Calculated properties

compound  symmetry  case  theory  remark  result
Sc2TiNbO7  Cm  -  PET-OMat-S (machine-learned potential)  without LO-TO splitting  highest-frequency Γ mode without LO–TO splitting 752 cm⁻¹
Ta2Rh3Au  Pm  -  r2SCAN+D3(BJ)-ATM  -  volume 15.5 Å3/atom
Sr3GeO5  P-43m  at 5 GPa  r2SCAN  -  volume 15.9 Å3/atom
ordered Zn0.5Cd0.5Se  Pmc2_1  -  PET-OMat-S (machine-learned potential)  without LO-TO splitting  highest-frequency Γ mode without LO–TO splitting 201 cm⁻¹